According to HISS+SOC, Ba2LuPO6 (space group Fm-3m) (-0.8% biaxial strain in the (001) plane) has a lowest optical phonon at the zone centre (negative if imaginary) of 144.7 cm⁻¹.